{"compound": "slab model of the tetragonal HfO₂ (112) surface (P42/nmc, free-standing, 8 cation layers)", "system": "indexed on a 3.6 × 3.6 × 5.2 Å cell, with 3 × (O replaced by 2 F) on each face per 36 Å² cell", "method": "r2SCAN+rVV10", "remark": "not checked against measurements; it may have no barrier to the lower form; only metastable", "expansion (+) or contraction (−) of the 1–2 cation layer spacing relative to bulk (numbering starts at the face with the higher vacuum level) [%]": -5.7, "expansion (+) or contraction (−) of the 2–3 cation layer spacing relative to bulk (numbering starts at the face with the higher vacuum level) [%]": 9.7, "expansion (+) or contraction (−) of the 3–4 cation layer spacing relative to bulk (numbering starts at the face with the higher vacuum level) [%]": -0.7, "expansion (+) or contraction (−) of the 4–5 cation layer spacing relative to bulk (numbering starts at the face with the higher vacuum level) [%]": -3.9, "expansion (+) or contraction (−) of the 5–6 cation layer spacing relative to bulk (numbering starts at the face with the higher vacuum level) [%]": 3.9, "expansion (+) or contraction (−) of the 6–7 cation layer spacing relative to bulk (numbering starts at the face with the higher vacuum level) [%]": 0.6}
{"compound": "α-cristobalite SiO₂(101) slab bearing 4.9 single silanols (≡Si-OH) per square nanometer of surface", "system": "band of the C-C stretch of CH bonded to two C and Ru (mixed with the bend of CH bonded to two C and Ru; the higher in wavenumber of 2 such; 2 modes per cell) at the reacting site after the step O-H* + RuCp2 → O-Ru(C5H5)* + CpH, 1.6 nm² cell", "method": "GGA-PBEsol", "remark": "not checked against measurements; the product may have lower forms; rough, from few k-points", "IR intensity per cell summed over both in-plane directions [km/mol]": 2.1}
{"compound": "reaction Ni(iPr-amd)2* → Ni(CH3CH(CH3)NC(CH2)NCH(CH3)CH3)(iPr-amd)* + H* on Ni/Si-terminated NiSi(111) precovered with 3.9 Cl per nm²", "system": "1.54 nm² cell, iPr-amd: N,N'-diisopropylacetamidinate", "method": "harmonic transition-state theory on rev-vdW-DF2", "remark": "this method missed its lab check on clean surfaces' barriers; the saddle has no imaginary mode on a rigid slab; the surface itself rearranges; the layer rearranges into a higher form than its reference, and a lower one may exist; the search may have missed a lower arrangement of the layer; may be too fast, as any rise to the separated fragments isn't counted", "log10 γ (reaction probability per gas-phase collision with the surface, no blocking by the layer, 300 °C)": -4.0}
{"compound": "fluorinated α-Al2O3(0001), with 15.3 bridging F per nm², then modified (O replaced by 2 F: 2.9 per nm²)", "system": "recoil ejection of AlF from the surface, kick along the outward normal to the group AlF as a whole, which has 5 Al-F bonds to the surface and whose Al lies 1.35 Å below the highest atom, 1.37 nm² cell at 0 K", "method": "r2SCAN+rVV10 on r2SCAN geometries", "remark": "not checked against measurements", "energy required to fully detach neutral AlF without re-optimisation of either fragment [eV]": 14.05}
{"compound": "RuAl", "space_group": "Pm-3m", "system": "antisite disorder, long-range order parameter 0.51, where 1 is ordered and 0 random, begun with parallel moments", "method": "GGA-PBEsol", "remark": "relaxed without spin", "typical Al–Al nearest-neighbor distance [angstrom]": 2.64, "typical d_NN(Al→Ru) [angstrom]": 2.51, "typical Ru–Ru nearest-neighbor distance [angstrom]": 2.62}
{"compound": "amorphous Ga-Zn oxide (Ga:Zn = 2:1)", "system": "O atom (bonded to 2 Ga and 1 Zn at 1.81 to 2.06 Å), defect-free, quenched sample 8", "method": "HSE06 on r2SCAN geometries", "remark": "such values missed their lab check; a learned potential made the glass", "oxygen-17 quadrupolar coupling C_Q [MHz]": 5.18}
{"compound": "freestanding Hf₀.₅Zr₀.₅O₂ membrane with (011) faces and 8 cation layers, derived from the monoclinic P21/c polymorph", "system": "Hf and Zr in alternate planes, with 1 HF taken up on each face per 38 Å² cell", "method": "one-shot HSE06 on r2SCAN+rVV10 orbitals and geometries", "remark": "this method missed its lab check; sensitive to the arrangement of H; the k-mesh can miss a band edge", "ionisation potential from the bulk valence band maximum at the higher-vacuum-level face [eV]": 8.36, "ionization energy from the bulk VBM at the surface with the lower vacuum level [eV]": 8.29}
{"compound": "AlSb (F-43m) with Mg on 6.25% of the Al sites (1.1×10²¹ cm⁻³)", "system": "periodic array of neutral dopants, at the undoped r2SCAN+rVV10 lattice, no spin-orbit coupling", "method": "TASK on r2SCAN geometries", "remark": "not checked against measurements", "hole Fermi energy (E_v − E_F) with the acceptors replaced by host atoms and their holes compensated by jellium [eV]": 0.283}
{"compound": "gas-phase dissociative ionization e⁻ + MoO2(OiPr) → MoO2 + OiPr⁺ (rearranged) + 2 e⁻", "method": "CCSD(T)//ωB97X-D3(BJ)", "remark": "not checked against measurements; some of this molecule's thresholds have a large triples correction", "reaction threshold energy from thermochemistry at 0 K [eV]": 10.37}
{"compound": "O interstitial defect in the vicinity of the orthorhombic HfO₂(100)/a-SiO₂ interface", "system": "0.5 Å into the amorphous SiO2 from interface 1, bonded to 1 Hf + 1 O at charge +1, bonded to 1 Hf + 1 Si at charge -2", "method": "HSE", "remark": "one site in one model", "net spin moment, q = 0 [μ_B]": 0.00, "shortest bond length of the O atom, to O, charge state 0 [angstrom]": 1.456, "q_IAO(O), charge state 0 [e]": -0.41}
{"compound": "bare (0001) β-Si₃N₄", "system": "C atom (in C6H17N2Si; bonded to 3 H and Si) of reacted SiMe2(NMe2)2 (split into C6H17N2Si (on N and Si) and H (on N)), coverage 0.67 per nm²", "method": "r2SCAN on r2SCAN+rVV10 geometries", "remark": "the surface is metastable, as it has a lower form; other products may be lower", "Bader charge on C in the ground state [e]": -0.65, "final-state partial charge on C from Bader analysis, including the charge of the core hole [e]": -1.36, "ΔN_Bader of the adsorbate (core-hole state minus ground state, overestimates charge transfer)": 0.22}
{"compound": "defect complex of C_O and H near the interface of amorphous HfO₂ on amorphous InGaZnO₄", "system": "3.1 Å into the amorphous InGaZnO4 from interface 1", "method": "TASK", "remark": "one site in one model; one charge is only metastable; the passivant doesn't stay bonded at the defect; includes a wider rearrangement of the stack; an unsure charge correction; its depth differs with its charge; the same calculation in HSE06 missed its lab check", "Fermi level above the amorphous InGaZnO₄ VBM at which charge states +7 and +6 have equal formation energy [eV]": 5.46}